| Crystal | Space group | Method | Result |
|---|---|---|---|
| MgCdCr4O8 | F-43m | r2SCAN+U | volume 10.9 Å³/atom |
| Pt12 Sn3 W1 | P4/mmm | r²SCAN | electrons per atom (filled shells, Sn 5p) 2.5; band centre from the Fermi level (filled shells, Sn 5p) -5.64 eV |
| Ba1 O10 U4 | I4/mmm | r2SCAN+U | reflectance (450 nm) 19 %; reflectance (550 nm) 16 %; reflectance (633 nm) 15 %; reflectance (650 nm) 14 % |
| Cs4PbMg3F12 | R-3m | r²SCAN | electron density of states mass 1.2 m_e; effective density of conduction states at 300 K 3.2e+19 per cm³; distance to the next conduction band 0.35 eV; hole mass 5.7 m_e; hole density of states mass 10 m_e; effective density of valence states at 300 K 8e+20 per cm³ |
| C30H40Br2O2S2 | P-1 | r2SCAN+rVV10 shifted to the HSE06 gap | refractive index at 589 nm (at 23° from a) 1.68; refractive index at 589 nm (at 22° from c) 1.77; refractive index at 589 nm (at 18° from b) 1.89 |
| SrAu6Ge | R-3m | r²SCAN | bulk modulus 92 GPa |
| C26H18Br2N2Ni | P-1 | r2SCAN+rVV10 shifted to the HSE06 gap | refractive index at 589 nm (at 36° from a) 1.73; refractive index at 589 nm (at 7° from b) 1.91; refractive index at 589 nm (nearly perpendicular to the ab plane) 2.08 |
| Ac1 O6 Ra2 Ta1 | C2/m | r²SCAN | electrons per atom (filled shells, O 2p) 5.1; band centre from the valence band top (filled shells, O 2p) -1.55 eV |
| Ga2 La1 Zn6 | P4/mmm | r²SCAN | width of hyperbolic range 0.00 eV; mean interband ε2 from 800 to 2500 nm 44 |
| C2 Fe1 K1 O6 | R-3 | r2SCAN+U shifted to the HSE06 gap | refractive index at long wavelengths 1.74; electronic permittivity 3.01; refractive index at 589 nm 1.78; birefringence at long wavelengths 0.232; birefringence at 589 nm 0.261; Abbe number 18 |
| SrAgRhF6 | P312 | HSE06 | calculated least direct gap 4.32 eV; calculated band gap with spin-orbit coupling 4.22 eV |
| Y4PTe3 | I4/mmm | r2SCAN+rVV10 | energy of formation -1.63 eV/atom |
| MnHf(AsO4)2 | I-4m2 | r2SCAN+U | field gradient Vzz (Mn) 2.96 ×10²¹ V/m²; field gradient's asymmetry (Mn) 0.00; quadrupole coupling size (Mn) 23.6 MHz; highest NQR line (Mn) 7.09 MHz; field gradient Vzz (Hf) 1.18 ×10²¹ V/m²; field gradient's asymmetry (Hf) 0.01 |
| Al1 La2 Mg16 | R3m | r²SCAN | elastic constant (C11) 87.2 GPa; elastic constant (C12) 22.0 GPa; elastic constant (C13) 14.3 GPa; elastic constant (C33) 95.5 GPa; elastic constant (C44) 34.0 GPa; elastic constant (C14) -1.6 GPa |
| Bi2 Rh7 Sn1 Te2 | C2/m | r²SCAN | states at the Fermi level 0.55 per eV per atom |
| Ca7MnN6 | Pbcn | r²SCAN | electrons per atom (filled shells, Mn 3d) 5.2; band centre from the valence band top (filled shells, Mn 3d) -3.88 eV; electrons per atom (filled shells, N 2p) 4.7; band centre from the valence band top (filled shells, N 2p) -2.96 eV |